PET-MAD-S 1.6 (machine-learned potential) run on In₄Al₃P₆As (space group Cm) finished: frequency of the lowest Γ-point optical mode (negative values denote imaginary frequencies) = 58.04 cm-1
PET-OMat-S (machine-learned potential) run on CaScZn4 (space group F-43m) finished: ΔHf = -0.26 eV atom⁻¹
DFT-PBEsol run on Ga₂BP₃ (space group I4̄m2) finished: ΔHf = -0.23 eV atom⁻¹
DFT-r2SCAN run on Na₃EuBi₂S₆ (space group C2/m) finished: net magnetic moment μ = 0.50 μ_B/atom
DFT-r2SCAN run on Cu₂ZnPbSe₄ (space group I4̄), at 6 GPa finished: frequency of the lowest Γ-point optical mode (negative values denote imaginary frequencies) = 47.95 cm-1
optB86b-vdW run on InAl4As4Sb (space group R3m) (remark: doubtful: it includes the strain energy of another functional's geometry) finished: ΔHf = -0.33 eV atom⁻¹
PET-OMat-S (machine-learned potential) run on Zr₂TaNbGe₂ (space group Immm), +3% (001) biaxial strain, out-of-plane dimension fixed finished: frequency of the lowest Γ-point optical mode (negative values denote imaginary frequencies) = 98.07 cm-1
DFT-PBEsol run on MnCo₂Sn₃ (space group Cmmm) finished: volume = 17.0 Å^3/atom
DFT-HSE06 run on YIrH₆ (space group R3̄m) finished: volume = 8.3 Å^3/atom
DFT-r2SCAN run on In2Se (space group P-3m1), -1% biaxial strain in the (11-20) plane finished: out-of-plane strain ε⊥ for the (112̄0) orientation = 0.709 %
DFT-r2SCAN run on ZnAl4As4S (space group R3m), on the lattice of ZnGa4As4S finished: frequency of the lowest Γ-point optical mode (negative values denote imaginary frequencies) = 53.27 cm-1
DFT-r2SCAN run on Heusler MgYZn₂ finished: ΔHf = -0.37 eV atom⁻¹
HISS run on Mg₂HfTiO₆ (space group R3), uniaxial strain ∥ [0001]: +1.5% finished: theoretical minimum vertical band gap = 6.325 eV
DFT-r2SCAN run on rhombohedral lanthanum gallium oxide (space group R3̄c), uniaxial strain ∥ [0001]: -3% finished: frequency of the lowest Γ-point optical mode (negative values denote imaginary frequencies) = 83.26 cm-1, κl,avg (300 K) = 6.005 W m⁻¹ K⁻¹, lattice contribution to the thermal conductivity normal to the c axis at room temperature = 5.639 W m⁻¹ K⁻¹, c-axis lattice thermal conductivity at room temperature = 6.736 W m⁻¹ K⁻¹, isotropic average of the lattice thermal conductivity tensor at room temperature in the absence of isotopic disorder = 6.016 W m⁻¹ K⁻¹
G0W0+BSE run on TiAs₂O₆Br₂ (space group P3̄) finished: refractive index n at 589 nm with electron-hole interaction = 2.109
DFT (LDA) run on PbSi₅C₂ (space group Amm2) (remark: doubtful: it includes the strain energy of another functional's geometry) finished: ΔHf = 0.46 eV atom⁻¹
DFT-PBEsol run on CuScBiCrO₆ (space group Cm) (remark: doubtful) finished: volume = 11.3 Å^3/atom
DFT-r2SCAN run on CaAgIn₅ (space group P4/mmm) finished: ρ(300 K) = 18.5 uOhm cm
WC run on Li3F2Cl (space group P-3m1) (remark: without LO-TO splitting) finished: highest Γ-point phonon frequency = 521 cm-1
DFT (LDA) run on Hf₃TiN₄ (space group Cmmm) finished: volume = 10.7 Å^3/atom
SCAN run on Ti4C2AsP (space group P-6m2), on the lattice of Ti4C2SbP finished: DOS within ~0.2 eV of EF = 0.608 states/eV per atom
PBEsol+U run on GdTeSe2O (space group P4/nmm), +3.6% shear strain between [100] and [001] finished: net magnetic moment μ = 1.40 μ_B/atom
DFT (LDA) run on GeMo₃C₃Sn (space group Amm2) finished: DOS within ~0.2 eV of EF = 0.394 states/eV per atom
DFT-r2SCAN run on Hf₂V₂CN₂ (space group Imm2) finished: volume = 11.7 Å^3/atom
DFT-r2SCAN run on BaSrFe₄P₂As₂ (space group Amm2) finished: DOS within ~0.4 eV of EF = 0.641 states/eV per atom, ω_max(Γ) of the simulation cell = 417.5 cm-1, mixing energy relative to SrFe₂PAs and BaFe₂PAs in the I4mm structure = 10.67 meV atom⁻¹
DFT-r2SCAN run on MgCdSSe (space group R3m) (remark: without LO-TO splitting) finished: highest Γ-point phonon frequency = 306 cm-1
DFT-PBEsol run on TaCu₆Al (space group P4/mmm) finished: ΔHf = 0.03 eV atom⁻¹
SevenNet-0 (machine-learned potential) run on La₃AsPSe (space group C2/c) finished: polycrystalline transverse sound velocity = 2.196 km/s, elastic Debye temperature θD = 239.3 K
DFT-HSE06 run on RbK2Cl3 (space group P-3m1) finished: volume = 33.5 Å^3/atom
DFT-r2SCAN run on Cs₄SSe (space group R3̄m) finished: volume = 47.7 Å^3/atom
DFT-r2SCAN run on MgTiAg4 (space group Cmmm) finished: volume = 17.1 Å^3/atom
GW (G0W0@HSE06) run on KTlSSe (space group I2₁2₁2₁) finished: theoretical minimum vertical band gap = 2.083 eV